Computed values

an isolated system of one neutral argon atom and one neutral barium atom (lowest-energy state found, classical scattering from the repulsive branch, Ba incident on Ar at rest, as a function of laboratory energy) was studied in scalar-relativistic r2SCAN (remark: not checked against measurements), where its nuclear stopping cross section (at 444 eV) equals 799 eV Å², its nuclear stopping cross section (at 1331 eV) equals 1380 eV Å², its nuclear stopping cross section (at 4438 eV) equals 2230 eV Å² and its nuclear stopping cross section (at 13313 eV) equals 3260 eV Å².

an isolated system of one neutral niobium atom and one neutral indium atom (lowest-energy state found, classical scattering from the repulsive branch, Nb incident on In at rest, as a function of laboratory energy) was studied in scalar-relativistic r2SCAN (remark: not checked against measurements), where its nuclear stopping cross section (at 181 eV) equals 470 eV Å², its nuclear stopping cross section (at 543 eV) equals 878 eV Å², its nuclear stopping cross section (at 1809 eV) equals 1650 eV Å² and its nuclear stopping cross section (at 5427 eV) equals 2670 eV Å².

Within scalar-relativistic r2SCAN, an isolated pair of neutral V and Tl atoms (lowest electronic state found, classical scattering by the repulsive part of the potential, Tl striking V at rest, by laboratory energy) (remark: not checked against measurements) is found to have a nuclear stopping cross section (at 501 eV) of 769 eV Å², a nuclear stopping cross section (at 1504 eV) of 1420 eV Å², a nuclear stopping cross section (at 5012 eV) of 2590 eV Å² and a nuclear stopping cross section (at 15036 eV) of 4200 eV Å².

an isolated pair of neutral N and Ta atoms (lowest electronic state found, classical scattering by the repulsive part of the potential, Ta striking N at rest, by laboratory energy) was studied in scalar-relativistic r2SCAN (remark: not checked against measurements), where its nuclear stopping cross section (at 1392 eV) equals 487 eV Å², its nuclear stopping cross section (at 4176 eV) equals 916 eV Å², its nuclear stopping cross section (at 13918 eV) equals 1570 eV Å² and its nuclear stopping cross section (at 41755 eV) equals 2260 eV Å².

Within scalar-relativistic r2SCAN, an isolated system of one neutral nitrogen atom and one neutral argon atom (lowest-energy state found, classical scattering from the repulsive branch, N incident on Ar at rest, as a function of laboratory energy) (remark: not checked against measurements) is found to have a nuclear stopping cross section (at 135 eV) of 107 eV Å², a nuclear stopping cross section (at 405 eV) of 183 eV Å², a nuclear stopping cross section (at 1351 eV) of 251 eV Å² and a nuclear stopping cross section (at 4052 eV) of 294 eV Å².

an isolated system of one neutral magnesium atom and one neutral lanthanum atom (lowest-energy state found, classical scattering from the repulsive branch, Mg incident on La at rest, as a function of laboratory energy) was studied in scalar-relativistic r2SCAN (remark: not checked against measurements), where its nuclear stopping cross section (at 117 eV) equals 128 eV Å², its nuclear stopping cross section (at 352 eV) equals 210 eV Å², its nuclear stopping cross section (at 1175 eV) equals 350 eV Å² and its nuclear stopping cross section (at 3525 eV) equals 496 eV Å².

Within scalar-relativistic r2SCAN, an isolated system of one neutral rubidium atom and one neutral niobium atom (lowest-energy state found, classical scattering from the repulsive branch, Rb incident on Nb at rest, as a function of laboratory energy) (remark: not checked against measurements) is found to have a nuclear stopping cross section (at 192 eV) of 479 eV Å², a nuclear stopping cross section (at 576 eV) of 889 eV Å², a nuclear stopping cross section (at 1920 eV) of 1560 eV Å² and a nuclear stopping cross section (at 5760 eV) of 2430 eV Å².

Within scalar-relativistic r2SCAN, an isolated system of one neutral sulfur atom and one neutral yttrium atom (lowest-energy state found, classical scattering from the repulsive branch, S incident on Y at rest, as a function of laboratory energy) (remark: not checked against measurements) is found to have a nuclear stopping cross section (at 136 eV) of 213 eV Å², a nuclear stopping cross section (at 408 eV) of 381 eV Å², a nuclear stopping cross section (at 1361 eV) of 609 eV Å² and a nuclear stopping cross section (at 4082 eV) of 873 eV Å².

an isolated system of one neutral nickel atom and one neutral copper atom (lowest-energy state found, classical scattering from the repulsive branch, Cu incident on Ni at rest, as a function of laboratory energy) was studied in scalar-relativistic r2SCAN (remark: not checked against measurements), where its nuclear stopping cross section (at 208 eV) equals 348 eV Å², its nuclear stopping cross section (at 625 eV) equals 657 eV Å², its nuclear stopping cross section (at 2083 eV) equals 1150 eV Å² and its nuclear stopping cross section (at 6248 eV) equals 1810 eV Å².

Within scalar-relativistic r2SCAN, an isolated system of one neutral magnesium atom and one neutral ruthenium atom (lowest-energy state found, classical scattering from the repulsive branch, Mg incident on Ru at rest, as a function of laboratory energy) (remark: not checked against measurements) is found to have a nuclear stopping cross section (at 124 eV) of 137 eV Å², a nuclear stopping cross section (at 372 eV) of 243 eV Å², a nuclear stopping cross section (at 1240 eV) of 397 eV Å² and a nuclear stopping cross section (at 3721 eV) of 567 eV Å².

Within scalar-relativistic r2SCAN, an isolated system of one neutral arsenic atom and one neutral yttrium atom (lowest-energy state found, classical scattering from the repulsive branch, As incident on Y at rest, as a function of laboratory energy) (remark: not checked against measurements) is found to have a nuclear stopping cross section (at 184 eV) of 417 eV Å², a nuclear stopping cross section (at 553 eV) of 760 eV Å², a nuclear stopping cross section (at 1843 eV) of 1340 eV Å² and a nuclear stopping cross section (at 5528 eV) of 2140 eV Å².

an isolated system of one neutral hydrogen atom and one neutral tantalum atom (lowest-energy state found, classical scattering from the repulsive branch, Ta incident on H at rest, as a function of laboratory energy) was studied in scalar-relativistic r2SCAN (remark: not checked against measurements), where its nuclear stopping cross section (at 18051 eV) equals 235 eV Å², its nuclear stopping cross section (at 54154 eV) equals 343 eV Å², its nuclear stopping cross section (at 180512 eV) equals 444 eV Å² and its nuclear stopping cross section (at 541535 eV) equals 493 eV Å².

Within scalar-relativistic r2SCAN, an isolated system of one neutral krypton atom and one neutral lead atom (lowest-energy state found, classical scattering from the repulsive branch, Pb incident on Kr at rest, as a function of laboratory energy) (remark: not checked against measurements) is found to have a nuclear stopping cross section (at 347 eV) of 802 eV Å², a nuclear stopping cross section (at 1042 eV) of 1510 eV Å², a nuclear stopping cross section (at 3473 eV) of 2840 eV Å² and a nuclear stopping cross section (at 10418 eV) of 4630 eV Å².

an isolated system of one neutral aluminum atom and one neutral palladium atom (lowest-energy state found, classical scattering from the repulsive branch, Pd incident on Al at rest, as a function of laboratory energy) was studied in scalar-relativistic r2SCAN (remark: not checked against measurements), where its nuclear stopping cross section (at 494 eV) equals 572 eV Å², its nuclear stopping cross section (at 1483 eV) equals 1060 eV Å², its nuclear stopping cross section (at 4944 eV) equals 1760 eV Å² and its nuclear stopping cross section (at 14833 eV) equals 2530 eV Å².

an isolated system of one neutral silver atom and one neutral osmium atom (lowest-energy state found, classical scattering from the repulsive branch, Ag incident on Os at rest, as a function of laboratory energy) was studied in scalar-relativistic r2SCAN (remark: not checked against measurements), where its nuclear stopping cross section (at 157 eV) equals 376 eV Å², its nuclear stopping cross section (at 470 eV) equals 743 eV Å², its nuclear stopping cross section (at 1567 eV) equals 1470 eV Å² and its nuclear stopping cross section (at 4701 eV) equals 2500 eV Å².

Within scalar-relativistic r2SCAN, an isolated system of one neutral strontium atom and one neutral hafnium atom (lowest-energy state found, classical scattering from the repulsive branch, Sr incident on Hf at rest, as a function of laboratory energy) (remark: not checked against measurements) is found to have a nuclear stopping cross section (at 149 eV) of 335 eV Å², a nuclear stopping cross section (at 447 eV) of 638 eV Å², a nuclear stopping cross section (at 1491 eV) of 1190 eV Å² and a nuclear stopping cross section (at 4473 eV) of 1990 eV Å².